Computed values

product complex of the gas-phase ligand exchange TiCpCl3 + AlH3 → TiHCl3 + AlH2Cp, singlet by ωB97M-V//ωB97X-D3(BJ) (remark: not checked against measurements) => enthalpy at 298 K relative to the separated reactants 11.1 kJ/mol
hydrogen interstitial close to the amorphous La₂O₃/amorphous HfO₂ interface, 1.2 Å into the amorphous La2O3 from interface 1, bonded to 1 O at charge +1, bonded to 3 La at charge -1 by HSE (remark: one site in one model; a metastable level; includes a wider rearrangement of the stack; the H stays a proton, with its electrons on the stack's own atoms; not converged with the cell's size; this method missed its lab check; includes rebonding) => vertical level above valence band of amorphous La2O3 (charge 0 to -1) 4.85 eV, relaxation energy after the vertical transition (charge 0 to -1) 2.92 eV, vertical level above valence band of amorphous La2O3 (charge -1 to 0) -0.18 eV, relaxation energy after the vertical transition (charge -1 to 0) 2.10 eV, mass-weighted displacement ΔQ between the charge states (0/-1) 24.8 amu^½ Å
[TeO₂(C₂H₄NO₂)(OH)₃]²⁻ in aqueous solution, octahedral, singlet, ligand bound by 1 amine N; ligand, in any protonation state: glycinate by B3LYP-D4/C-PCM with 12 explicit outer waters => mean bond length from Te to the ligand's amine N 2.319 Å, mean bond length from Te to oxo 1.886 Å, mean bond length from Te to hydroxide 1.995 Å, number of hydrogen bonds donated to the outer waters 3, number of hydrogen bonds accepted from the outer waters 9
amorphous indium zinc oxide with an atomic In:Zn ratio of 1:2, O atom (neighbours Zn at 1.86 Å (which has 4 O), In at 2.04 Å (6 O), In at 2.17 Å (5 O); 2.55 Å from the defect) at interstitial H (charge -1; as H on metal; nearest metals In at 1.9 Å, In at 2.0 Å, Zn at 2.8 Å, In at 2.9 Å and Zn at 3.1 Å) by LAK on r²SCAN geometries (remark: such values missed their lab check; a learned potential made the glass; usually not the lowest form at this charge) => quadrupole coupling C_Q of ¹⁷O 4.05 MHz, field-gradient asymmetry η 0.54
zinc-blende SiGe (F-43m), B on Ge's site next to P on Si's site, an ordered alloy, charge 0, C3v symmetry, local vibrational mode: the highest of 5, 2-fold degenerate by r²SCAN => isotope shift of the harmonic wavenumber (¹⁰B in place of ¹¹B at the defect's B) 23.2 cm-1
rhombohedral YOF (R-3m), Br on F's site, in the growth that favours it most, with chemical potentials relative to the elements of -3.09 eV for Br and -6.04 eV for F by r²SCAN with HSE06 band edges + a polaron self-interaction correction (remark: not checked against measurements) => formation energy with Fermi level at valence band top (charge +1) 1.89 eV
GaN(0001) with 3 Cl per 4 outermost Ga atoms, ligand transfer Cl* + Al(CH3)3 → CH3* + AlCl(CH3)2, which hands CH3 to a top Ga atom (originally bonded to 3 N and 2 Cl), 1.05 nm² cell by r²SCAN+rVV10 (remark: other bonds change too; the polar slab has an unscreened field) => length of the new C-Ga bond in the product 1.95 Å
AlN(10-10) passivated with NH₂ on Al and H on N, one on each top-layer atom, reaction N-H* + AlHMe2 → N-AlMe2* + H2 (first ligand exchange), 0.93 nm² cell by transition-state theory on HSE06-D3(BJ)//r²SCAN+rVV10 (remark: r2SCAN+rVV10 missed its lab check on barriers) => log10 of the rate constant of crossing the barrier in s⁻¹ (from the adsorbed state, 100 °C) 2.0, log10 of the rate constant of crossing the barrier in s⁻¹ (from the adsorbed state, 200 °C) 4.3, log10 of the rate constant of crossing the barrier in s⁻¹ (from the adsorbed state, 300 °C) 5.8, log10 of the rate constant of crossing the barrier in s⁻¹ (from the adsorbed state, 400 °C) 6.9
pristine C54 TiSi₂(001), C atom (in C6H18HfN3; bonded to 3 H and N; C-N 1.45 Å) of reacted HfCp(NMe2)3 (split into C6H18HfN3 (on Si and Ti) and C5H5 (on Ti)), coverage 0.64 per nm² by PBEsol ΔSCF on r²SCAN+rVV10 geometries (remark: its lab check passed, but had no case like this; the thin slab distorts; the surface is metastable, as it has a lower form; other products may be lower; the hole is probably overscreened in this small cell; a charge-transfer final state, so the main line may lie higher) => core-level C 1s binding energy (from the Fermi level, calibrated to one measured line) 286.24 eV
rutile MgF₂, Rh_Mg by r²SCAN with HSE06 band edges => zero phonon line (electron capture at charge +1) 4.78 eV, relaxation energy (electron capture at charge +1) 1.98 eV, mean phonon energy (electron capture at charge +1) 68 meV, lower bound on the Huang Rhys factor (electron capture at charge +1) 29.1, classical barrier to nonradiative capture (electron capture at charge +1) 0.99 eV, emission width at 300 K (electron capture at charge +1) 0.93 eV
gas-phase ligand exchange Ti(CH3)2Cp2 + BH3 → TiH(CH3)Cp2 + BH2CH3 by transition-state theory with Eckart tunneling on r²SCAN-D4//ωB97X-D3(BJ) (remark: not checked against measurements; overstated, as the saddle lies below the reactants) => log10 of the rate constant in cm³ molecule⁻¹ s⁻¹ (100 °C, high-pressure limit) -12.8, log10 of the rate constant in cm³ molecule⁻¹ s⁻¹ (200 °C, high-pressure limit) -13.0, log10 of the rate constant in cm³ molecule⁻¹ s⁻¹ (300 °C, high-pressure limit) -13.1, log10 of the rate constant in cm³ molecule⁻¹ s⁻¹ (400 °C, high-pressure limit) -13.1
oxygen atom transfer between CuI and N₂O to give CuOI and N₂ in the gas phase by CCSD(T)//ωB97X-D3(BJ) (remark: the same calculation in ωB97M-V missed its lab check on activation energies; a large T1 diagnostic; a far lower saddle may exist; its basis overbinds saddles with such heavy atoms, so the barrier is probably too low) => transition-state enthalpy at 298 K (relative to the separated reactants, triplet path, step 2 of 2) 142.3 kJ/mol
amorphous gallium zinc oxide with an atomic Ga:Zn ratio of 1:2, O atom (bonded to 1 Ga and 2 Zn; 2.88 Å from the defect) at an O vacancy with one H 2.1 Å away (charge +1; as H on metal; the missing O was bonded to 3 Ga; the metals nearest to the vacant site are Ga at 1.9 Å, Ga at 2.2 Å, Ga at 2.4 Å, Zn at 2.6 Å and Zn at 2.7 Å) by r²SCAN (remark: not checked against measurements; a learned potential made the glass; without the cell's charged background, about 0.2 eV higher per unit of positive charge; with the core hole its sign may differ) => initial-state O 1s binding-energy shift (relative to its element's mean in the defect-free film) -0.39 eV, initial-state O 1s binding-energy shift (relative to the same atom without the defect) 0.01 eV
hafnon (HfSiO₄), Sn_Hf, net spin 0 μB at charge 0 and 1 μB at charge -1 by r²SCAN (remark: one charge is never the lowest (negative U); such values missed their lab check) => relaxation energy (charge 0, from the geometry of charge -1) 1.32 eV, Huang Rhys factor (charge 0, from the geometry of charge -1) 24, effective phonon energy (charge 0, along the 0/-1 configuration coordinate) 49 meV, relaxation energy (charge -1, from the geometry of charge 0) 1.32 eV, Huang Rhys factor (charge -1, from the geometry of charge 0) 25, effective phonon energy (charge -1, along the 0/-1 configuration coordinate) 46 meV
gas-phase reaction Mo(CO)5 + SiH3NHSiH3 → MoH(N(SiH3)2)(CO)5, second reactant: a molecular model of an imide bridge; surface modeled: silicon nitride by r²SCAN-D4//ωB97X-D3(BJ) (remark: not checked against measurements; the path may end in a higher isomer of the product) => reaction enthalpy at 298 K 28.5 kJ/mol
AlGa₃P₄ (P-43m, no. 215), Pdᵢ, an ordered alloy, in the growth that favours it most, with chemical potentials relative to the elements of -0.74 eV for Pd by r²SCAN with HSE06 band edges (remark: a lower state may be missing; not checked against measurements) => formation energy with Fermi level at valence band top (charge 0) 1.95 eV, formation energy with Fermi level in mid gap 1.95 eV
α-Al₂O₃ (R-3c, no. 167), Cuᵢ-Ga_Al associate, charge +3, spin 1, about C1 symmetry, nucleus: O with 1 Cu at 1.90 Å, 3 Al at 1.90 to 2.11 Å and 1 Ga at 2.20 Å, 1.9 Å from the atom with the most spin by PBEsol on HSE06 geometries => isotropic ¹⁷O hyperfine coupling a -14.4 MHz, axial ¹⁷O hyperfine coupling b (A∥ = a + 2b) -15.0 MHz, quadrupole coupling eQVzz/h of ¹⁷O -3.56 MHz, net spin on the atom (in its Voronoi cell) 0.170 electrons
a free-standing (101) film of 6 cation layers cut from anatase (I41/amd) TiO2, 2×1 cell, bare, doped with 2 Lu for Ti and 1 O vacancy per 39 Å² cell, dopants in the second cation layer by LDA on r²SCAN+rVV10 geometries (remark: the same calculation in r2SCAN+rVV10 missed its lab check) => segregation energy from the film's middle (negative if favorable) 0.023 eV per Lu
amorphous indium gallium oxide with an atomic In:Ga ratio of 3:1, O atom (bonded to 5 In at 2.23 to 2.56 Å), defect-free, quenched sample 5 by r²SCAN with semicore states (remark: such values missed their lab check; a learned potential made the glass) => quadrupole coupling C_Q of ¹⁷O -1.37 MHz
amorphous indium gallium oxide with an atomic In:Ga ratio of 1:2, O atom (bonded to 1 In and 2 Ga; 3.46 Å from the defect) at interstitial H (charge -1; as H on metal; nearest metals Ga at 1.5 Å, Ga at 2.8 Å, Ga at 3.0 Å, Ga at 3.3 Å and In at 3.4 Å) by LAK on r²SCAN geometries (remark: such values missed their lab check; a learned potential made the glass; usually not the lowest form at this charge) => quadrupole coupling C_Q of ¹⁷O 4.31 MHz
cristobalite-like GeSe₂ (I-42d, no. 122), Bᵢ by DD-RSH-CAM (remark: a lower state may be missing; this method missed its lab check) => transition level above valence band (-1/-3) 2.32 eV, transition level below conduction band (-1/-3) 0.53 eV
bare Ru(0001) surface, band of the symmetric Ru-N stretch of NH2 bonded to two Ru (one mode per cell) at the reacting site after the step NH3 → NH2* + H* (NH3 dissociates at a bond to H), 1.0 nm² cell by GGA-PBEsol (remark: the product may have lower forms) => mean length of the stretching bonds 2.086 Å
Nb2N (P-31m), O trapped at a vacancy of Nb, O next to 5 Nb and 2 N by RPBE on rescaled r²SCAN geometries (remark: not checked against measurements) => binding energy of interstitial O to the vacancy (positive if they attract, without zero-point energy) 1.23 eV, binding energy of interstitial O to the vacancy (positive if they attract, with zero-point energy from r2SCAN) 1.22 eV
wet-etch step in which HF in water breaks the Si-O bond of the SiO₂ cluster model SiF₃-OSiH₃, 4 further explicit waters, etchant at 1 mol/L, associative path by PBE0-D3(BJ)/SMD//B3LYP-D4 (remark: this method missed its lab check) => Gibbs energy of the product complex relative to the separated reactants (25 °C) 6.1 kJ/mol